Calculated properties

According to HSE06, AsCuIn2Te2 [Cm] (carriers: electrons) has a HSE06 minimum same-k energy spacing from the lowest conduction band to the next near the conduction band minimum (up to 5 eV) of 1.78 eV.

At the HSE06 level, corundum-type In2S3 shows a HSE06 minimum same-k energy spacing from the lowest conduction band to the next near the conduction band minimum (up to 5 eV) of 1.74 eV.

At the HSE06 level, defect chalcopyrite In2Se4Zn shows a HSE06 minimum same-k energy spacing from the lowest conduction band to the next near the conduction band minimum (up to 5 eV) of 1.47 eV.

According to HSE06, NdZnSbO [P4/nmm] (remark: without spin-orbit coupling) has a HSE06 minimum same-k energy spacing from the lowest conduction band to the next near the conduction band minimum (up to 5 eV) of 0.76 eV.

According to HSE06, GeIn2S [I-42d] has a HSE06 minimum same-k energy spacing from the lowest conduction band to the next near the conduction band minimum (up to 5 eV) of 1.64 eV.

At the HSE06 level, Ga4Se7Sr [Pmn21] shows a HSE06 minimum same-k energy spacing from the lowest conduction band to the next near the conduction band minimum (up to 5 eV) of 0.03 eV.

At the HSE06 level, AlInTe2 [I4/mcm] shows a HSE06 minimum same-k energy spacing from the lowest conduction band to the next near the conduction band minimum (up to 5 eV) of 1.90 eV.

According to HSE06, Cu2GaBS4 [I-4] (carriers: electrons) has a HSE06 minimum same-k energy spacing from the lowest conduction band to the next near the conduction band minimum (up to 5 eV) of 0.03 eV.